## PtNiCu₆ [C2/m]
DFT-PBEsol results
atomic volume: 11.7 Å³/atom

## Mg₂In₇ [P-31m]
r2SCAN+SOC results
atomic volume: 25.0 Å³/atom

## PdPt₃Ni₄Sn₈ [I4mm]
DFT-PBEsol results
atomic volume: 17.7 Å³/atom

## SrAu₂SiTe₃Se [P1]
DFT-r2SCAN results
atomic volume: 31.4 Å³/atom

## InAlAsSb [Pmn2₁]
DFT-HSE06 results
atomic volume: 28.8 Å³/atom

## Sc4IrBi2 [I4/mcm]
DFT-PBEsol results
atomic volume: 23.6 Å³/atom

## Ag₄Ga₄TeSSe₆ [P1]
DFT-r2SCAN results
atomic volume: 25.6 Å³/atom

## CaPt₄Ge₂ [P4₂/mnm]
DFT-PBEsol results
atomic volume: 17.0 Å³/atom

## CuGeP₂ [I-42d]
r2SCAN+D3(BJ) results
atomic volume: 18.3 Å³/atom

## CaAg₂S₂ [P-3m1]
DFT-PBEsol results
atomic volume: 19.8 Å³/atom

## Cd₂Hg₂ZnS₅ [Cm]
PET-OMAD-S (machine-learned potential) results
atomic volume: 23.7 Å³/atom

## Cu₃AgO₄ [Pmmm]
DFT-r2SCAN results
atomic volume: 11.6 Å³/atom